{"formula": "MoSeS", "sg": "P63mc", "case": "carriers: holes", "xc": "PBEsol, with HSE06's band energies", "relative contribution of acoustic modes to the resistivity of holes, to the nearest 5% [%]": 55, "hole density-of-states effective mass (HSE06 bands) [m₀]": 0.70}
{"formula": "ordered Hg0.75Cd0.25Br2", "sg": "R-3m", "xc": "r2SCAN+rVV10", "shear elastic modulus [GPa]": 6, "Young's modulus E [GPa]": 17}
{"formula": "AgI", "sg": "P63mc", "xc": "a model fitted to full electron-phonon transport (PBEsol, on bands fitted to HSE06's, with spin-orbit coupling)", "highest direction-averaged electron power factor (PF), modelled by a fit to full matrix elements [μW/(cm K²)]": 4.7}
{"formula": "LiBC", "sg": "P63/mmc", "case": "temperature: 300", "xc": "Boltzmann equation in r2SCAN+rVV10", "r²SCAN+rVV10 κ_l,avg at T = 300 K [W/mK]": 98.0, "lattice thermal conductivity along the least conductive direction at 300 K (BTE, r2SCAN) [W/mK]": 27.84, "ratio of maximum to minimum directional lattice thermal conductivity at 300 K from the Boltzmann transport equation with the r2SCAN functional": 4.76, "⟨Γ/ω⟩ (phonon BTE, r2SCAN, 300 K) [%]": 0.66, "wave-like tunneling fraction of the lattice thermal conductivity at 300 K from the Boltzmann transport equation with r2SCAN [%]": 0.36}
{"formula": "ScInS2", "sg": "R-3m", "case": "temperature: 600, bands: hse06, carriers: holes, doping: 19", "xc": "strained cells' levels (r2SCAN, without spin-orbit coupling)", "DP constant for holes [eV]": 3.2}
{"formula": "Tl4Al3Si3O12F", "sg": "P-43n", "xc": "HSE", "calculated electronic band gap [eV]": 5.2}
{"formula": "Be3Ge2O7", "sg": "P21", "xc": "r²SCAN", "ΔE_f [eV per atom]": -2.3}
{"formula": "Rh2Si", "sg": "P-62m", "case": "(10-10) face", "xc": "r²SCAN", "surface formation energy [J/m2]": 2.0}
{"formula": "Sn5TeS4", "sg": "Cmc21", "case": "temperature: 600, bands: hse06, carriers: holes, doping: 19", "xc": "AMSET without the carriers' screening of phonons (r2SCAN's bands fitted to HSE06's, with spin-orbit coupling)", "hole mobility at 600 K (AMSET) [cm² V⁻¹ s⁻¹]": 40, "second-best-axis μ_p at 600 K computed with AMSET [cm² V⁻¹ s⁻¹]": 32, "polar optical phonon (POP) fraction of intrinsic hole scattering at 600 K [%]": 87, "1/τ_POP (holes, pure crystal, 600 K) [per ps]": 105.5, "AMSET-calculated mobility at 600 K for a hole concentration of 10¹⁹ cm⁻³ [cm² V⁻¹ s⁻¹]": 35, "p-type conductivity at p = 10¹⁹ cm⁻³ and 600 K (AMSET) [S/cm]": 57}
{"formula": "Nb2B2C", "sg": "P-6m2", "xc": "r2SCAN with the coupling to phonons", "γ (r2SCAN) [mJ/(mol K²)]": 6.05}
{"formula": "GaAlO3", "sg": "Pna21", "case": "(010) face", "xc": "r²SCAN", "surface formation energy [J/m2]": 1.7}
{"formula": "pyrochlore La2Hf2O7", "sg": "Fd-3m", "case": "(111) surface", "xc": "r²SCAN", "remark": "may be polar", "surface formation energy [J/m2]": 1.6}
{"formula": "DyZnGa", "sg": "P-6m2", "xc": "r²SCAN", "B_0 [GPa]": 83}
{"formula": "CaZn2Ge2", "sg": "I4/mmm", "case": "element: Ca", "xc": "a learned potential, harmonic, on a structure that the potential relaxed and DFT didn't", "wavenumber of the lowest-lying q = 0 optical phonon computed with an ML potential (negative for an unstable mode) [cm⁻¹]": -67, "maximum phonon frequency at Γ from a machine-learned interatomic potential (no NAC) [cm⁻¹]": 250, "phonon ω_min over cell-doubling q (ML potential, < 0 if imaginary) [cm⁻¹]": -33, "wavenumber of the largest imaginary mode from a machine-learned force field (written as negative, 0 if absent) [cm⁻¹]": -67, "upper limit of the phonon spectrum predicted by an ML potential [cm⁻¹]": 250}
{"formula": "Ba4YBi2SbO12", "sg": "P4/mmm", "xc": "the Bethe-Salpeter equation (on r2SCAN's bands)", "E_b^BSE (lowest singlet exciton) [eV]": 0.127}
{"formula": "La2TiNbO3N3", "sg": "R3", "xc": "r2SCAN, of the electrons alone, at long wavelengths", "optical birefringence": 0.416, "RI": 2.935}